formula	system	theory	remark	initial-state contribution to the O 1s binding energy shift from the average over O atoms in the defect-free film [eV]	initial-state ΔBE(O 1s) vs. the same atom without the defect [eV]
underdense amorphous InGaZnO₄ of density 4.75 g/cm³	O atom (bonded to 1 In, 1 Ga and 1 Zn; 3.49 Å from the defect) at an O vacancy (charge +2; the missing O was bonded to 1 In, 1 Ga and 1 Zn; nearest metals Zn at 1.9 Å, In at 2.2 Å, Ga at 2.5 Å, Ga at 3.2 Å and Ga at 3.3 Å)	r2SCAN meta-GGA	not checked against measurements; a learned potential made the glass; without the cell's charged background, about 0.2 eV higher per unit of positive charge; with the core hole its sign may differ	0.01	-0.14